Calculated properties

| compound | space group | system | theory | remark | result |
|---|---|---|---|---|---|
| clean Cu2O(111) surface | - | surface O atom (bonded to 2 Cu, and to Si of the adsorbate; level with the adsorbate-free surface's top heavy atom) beside reacted SiH2(NEt2)2 (split into C8H21N2Si (on Cu and O) and H (on Cu)), adsorbate coverage of 0.81 per nm² | r²SCAN on r²SCAN+rVV10 geometries | another termination may be more stable; the surface is metastable, as it has a lower form; includes a rearrangement of the slab; other products may be lower | Q_Bader of O (ground state) -1.43 e; Bader charge on O in the core-hole state, including the charge of the hole -0.88 e |
| hydrolytic Si–O bond cleavage in the titanium silicate cluster Si(OH)3-OTi(OH)3 with aqueous H3O⁺ as the acid | - | 3 additional explicit H₂O, etchant at 1 mol L⁻¹, alternative pathway (associative) rather than the lowest found | LC-ωPBE-D3(BJ)/SMD//B3LYP-D4 | this method missed its lab check; the metal has fewer neighbors than in many solids, so may react far more easily than its film; the metal may hold too few waters; forms with a further bridge, which can be much lower, were left out | Gibbs free energy barrier at 25 °C (largest rise from the reactants or any preceding minimum) 57.4 kJ/mol |
| free-standing (001) slab of monoclinic (P21/c) Hf0.5Zr0.5O2 with 6 cation layers | - | Hf and Zr on alternating planes, 2×1 lateral cell, bare faces, 2 La_Hf + 1 V_O in each 53 Å² cell, dopants in the first subsurface cation plane of the face that had the lower vacuum level prior to doping | one-shot HSE06 on r²SCAN+rVV10 orbitals and geometries | not checked against measurements; the doped film is only metastable | solution energy E_sol of La from hexagonal La2O3, with release of monoclinic HfO2 0.500 eV per La |
| the transition state of the gas-phase protolysis GeH4 + (CH3)2NNH2 → GeH3NHN(CH3)2 + H2 | - | singlet path | ωB97X-D3(BJ) | - | hydrogen–hydrogen separation in the developing bond 1.19 angstrom; H-H Mayer bond order (forming bond) 0.48 |
| antipolar Pbca-Hf0.5Zr0.5O2 with 6.25% of the host cations replaced by lutetium and 1.56% of the oxygen sites left vacant to compensate | - | in-plane lattice fixed to the polar phase's (001) plane at +2% biaxial strain, most stable orientation of this phase, one Hf15Zr15Lu2O63 special quasirandom structure | HSE06 on r²SCAN+rVV10 geometries | not checked against measurements | computed VBM–CBM gap (counting any defect levels) 5.08 eV |
| amorphous Ga-Zn oxide (Ga:Zn = 1:1) | - | H atom (of a hydroxyl; nearest O at 1.015 and 1.55 Å; its O has Zn at 2.01 Å (which has 3 O), Ga at 2.03 Å (4 O), Zn at 2.07 Å (4 O)) at interstitial H (charge -1; as a hydroxyl; nearest metals Zn at 2.4 Å, Zn at 2.5 Å, Ga at 2.6 Å, Zn at 2.7 Å and Ga at 2.9 Å) | r2SCAN | such values missed their lab check, which had only other elements; a learned potential made the glass; metals trap two of the electrons | ²H QCC (C_Q) 0.161 MHz; asymmetry parameter η of the electric field gradient tensor 0.03 |
| interstitial H atom near the interface of HfO2 with GaAs(110) | - | 1.7 Å into the amorphous HfO2 from interface 2, the lower (110) face of GaAs against HfO2, bonded to 1 O at charge +1, bonded to 1 Ga + 1 Hf at charge -1, Fermi level at the VBM of GaAs, against H2 molecules | r2SCAN | one site in one model; not checked against measurements | formation energy (q = +1) -0.28 eV |
| metal-ferroelectric-metal stack of (111)-oriented Pca2_1 ZrO2 and Cr(111) electrodes at zero bias | - | 6 cation monolayers, bcc chromium epitaxially strained to the film, atomically sharp interfaces, single domain, P measured from cubic fluorite | r²SCAN+rVV10 | not checked against measurements; the electrode is strained by up to 6.5%; an electrode reconstructed; sensitive to spin | through-thickness electric field in the film (positive along P, negative against it) 2.6 MV/cm |
| reaction Si2H6* → 2 SiH3* on Si-terminated tetragonal WSi2(112) precovered with 14.5 Si per nm² | - | slab cell with a surface area of 1.24 nm² | RPBE//rev-vdW-DF2 | not checked against measurements; the surface itself rearranges; the layer rearranges into a lower form than its reference; an adsorbed state may be short-lived; the search may have missed a lower arrangement of the layer | ΔE_rxn (species adsorbed separately) -1.52 eV |
| clean GaAs(001)-c(4×4)β | - | neutral O atom on As's site, 1.28 nm² cell | r²SCAN+rVV10 | - | mean length of the O atom's bonds to the host (in the eighth atomic layer) 1.99 Å |
| bimolecular oxidative-addition reaction between Ru(CH2CHCH2)2(g) and CH4(g) producing RuH(CH2CHCH2)2(CH3)(g) | - | - | ωB97M-V//ωB97X-D3(BJ) | - | Eckart tunnelling correction κ for the highest-energy TS at 100 °C 1.4; Eckart tunnelling correction κ for the highest-energy TS at 200 °C 1.2; Eckart tunnelling correction κ for the highest-energy TS at 300 °C 1.2; Eckart tunnelling correction κ for the highest-energy TS at 400 °C 1.1 |
| a-InGaZnO4 (6.9 OH/nm²) | - | O atom (in C2H7O3Sn; bonded to H and Sn) of the adsorbed product of the step O-Sn(OMe)3* + H2O → O-Sn(OH)(OMe)2* + MeOH (earlier: Sn(OMe)4 monomer binds at O-H and loses OMe as MeOH), adsorbate coverage of 0.86 per nm² | r²SCAN ΔSCF on r²SCAN+rVV10 geometries | its lab check passed, but had no case like this; one small patch, and a learned potential made the glass; the surface is metastable, as it has a lower form; the product may have lower forms | O 1s binding energy (referenced to the vacuum level of the adsorbate-free surface, calibrated to one measured line) 536.77 eV; O 1s binding energy shift relative to the substrate peak 2.23 eV; O 1s BE shift from the substrate line (initial-state part only) 0.59 eV; O 1s XPS shift due to final-state effects, measured from the substrate's own peak 1.64 eV |
| single oxygen vacancy flanked by 2 N that substitute for 2 O, near the interface of amorphous SiO2 on amorphous InGaZnO4 | - | a-InGaZnO4 side of interface 1, d = 3.3 Å | HISS | one site in one model; includes a wider rearrangement of the stack; a lower structure may be missing; an unsure charge correction; not checked against measurements | passivation energy relative to N2 and O2 molecular reservoirs (negative = exothermic), E_F at midgap of amorphous InGaZnO4 4.23 eV |
| gaseous InEtCl2 | - | name: dichloro(ethyl)indium | binary-encounter-Bethe (BEB) theory on Hartree-Fock orbitals with an ωB97M-V threshold | this method missed its lab check | maximum total EI cross section 15.1 Å² |
| hydroxylated α-cristobalite SiO2(101) (single silanols, 4.9 OH/nm²) | - | band of the rock of CH3 bonded to N (mixed with the antisymmetric deformation of CH3 bonded to N; the highest in wavenumber of 3 such; 3 modes per cell) at the reacting site after the step Ge-O-H* + Hf(NMe2)4 → Ge-O-Hf(NMe2)3* + HNMe2 (earlier: GeCl4 binds at O-H and loses Cl as HCl, then H2O replaces the grafted group's Cl with OH, releasing HCl (three times)), 1.6 nm² per periodic cell | PBEsol | not checked against measurements; the product may have lower forms | integrated IR absorption intensity per cell, polarised along the surface normal 15 km/mol |
| rutile tin dioxide | P4_2/mnm | Sn vacancy (V(Sn)), total spin moment of 0 μB in the 0 charge state and 1 μB in the -1 charge state, with a metastable structure in the 0 charge state | DD-r²SCAN | the same atoms are lower as another defect; a lower electronic state was found; such values missed their lab check | Franck–Condon energy E_FC in final charge state 0, from the ground-state geometry of initial charge state -1 1.80 eV |